Computed values

Ca3Ni6Ge2 (Im-3m) | DFT-r2SCAN | bulk elastic modulus 95 GPa
Y₅PtGa₂ (I4/mcm) | DFT-r2SCAN | N_4d(EF) of Y in states/(eV·Y atom) 0.87 | N_5d(EF) of Pt in states/(eV·Pt atom) 0.16 | N_4s(EF) of Ga in states/(eV·Ga atom) 0.015 | N_4p(EF) of Ga in states/(eV·Ga atom) 0.38
Ti₄C (R-3m) | DFT-r2SCAN | principal EFG component Vzz at the C site 0.30 ×10²¹ V/m² | C-site field-gradient asymmetry parameter 0.09
Cs₂YbP₂O₇ (Cm) | DFT-r2SCAN | volume per atom 16.8 Å^3/atom
LuOF (P21/c) | DFT-r2SCAN | electron density-of-states effective mass 0.47 m_0 | effective conduction band density of states (300 K) 8.1e+18 cm^-3 | energy separation between the two lowest conduction bands 1.02 eV | effective mass of a hole (m*h) 2.1 m_0 | mh* (DOS) 11 m_0 | Nv at 300 K 9.6e+20 cm^-3
Pr₂Zn₅Sn (Cmcm) | DFT-r2SCAN | NN Zn–Zn separation 2.54 Å | Zn–Sn nearest-neighbor distance 2.66 Å | Pr–Zn nearest-neighbor distance 3.14 Å
Sr₂Pd₃Sn (R-3m) | DFT-r2SCAN | interband ε2 at 0.5 eV 45 | interband ε2 at 0.75 eV 48 | interband ε2 at 1 eV 40 | interband ε2 at 1.25 eV 24 | interband ε2 at 1.5 eV 17 | interband ε2 at 2 eV 11
K₂NaMnO₄ (Fddd) | r²SCAN+U | magnitude of CQ(Mn) 6.35 MHz | highest Mn NQR frequency 1.77 MHz
Sr2N2Br (C2/c) | DFT-HSE06 | calculated Eg^dir 1.16 eV
K₄Zn₂SnGe (Amm2) | DFT-r2SCAN | n(K 3p) per atom summed over filled states 6.0 | centre of gravity of the occupied K 3p states with respect to the top of the valence band -15.35 eV | n(Zn 3d) per atom summed over filled states 10 | centre of gravity of the occupied Zn 3d states with respect to the top of the valence band -7.19 eV | n(Sn 5s) per atom summed over filled states 1.7 | centre of gravity of the occupied Sn 5s states with respect to the top of the valence band -6.62 eV
C₁₀H₃₀N₄NiO₆ (P-1) | r²SCAN+rVV10 | net spin moment 0.04 μ_B/atom
HfRh₂Pt₈ (C2/m) | DFT-r2SCAN | intraband plasma frequency 3.61 eV | RMS Fermi velocity 2.74 ×10⁵ m/s | ρλ 11.9 ×10⁻¹⁶ Ω m² | minimum unscreened plasma frequency 3.25 eV | largest principal value of ωp 4.02 eV | figure of merit ρλ along the optimal transport axis 9.71 ×10⁻¹⁶ Ω m²
Au₄GaSn₂Sb (P2/m) | DFT-r2SCAN | N_5d(EF) of Au in states/(eV·Au atom) 0.10 | N_4s(EF) of Ga in states/(eV·Ga atom) 0.096 | N_4p(EF) of Ga in states/(eV·Ga atom) 0.55 | N_5s(EF) of Sn in states/(eV·Sn atom) 0.089 | N_5p(EF) of Sn in states/(eV·Sn atom) 0.56 | N_5s(EF) of Sb in states/(eV·Sb atom) 0.055
LaRu₄Ge₆ (I-42m) | DFT-r2SCAN | N_5d(EF) of La in states/(eV·La atom) 0.37 | N_4f(EF) of La in states/(eV·La atom) 0.11 | N_4d(EF) of Ru in states/(eV·Ru atom) 0.63 | N_4s(EF) of Ge in states/(eV·Ge atom) 0.024 | N_4p(EF) of Ge in states/(eV·Ge atom) 0.29
Pd4Pt3 (C2/m) | DFT-r2SCAN | unscreened free-electron (Drude) plasma energy 5.31 eV | minimum unscreened plasma energy over polarizations 4.42 eV | LSPR quality factor −ε′/ε″ (λ = 633 nm) 0.95 | solar absorptivity of the opaque material 22 % | T_vis of a 10 nm film 19 % | width of the hyperbolic region 0.00 eV
Y₆Mg₂₃Sn (Fm-3m) | DFT-r2SCAN | unscreened free-electron (Drude) plasma energy 2.56 eV | ħω of the lowest plasmon 11.35 eV | LSPR quality factor −ε′/ε″ (λ = 633 nm) 0.33 | solar absorptivity of the opaque material 31 % | T_vis of a 10 nm film 22 % | average interband ε₂ between 800 and 2500 nm 56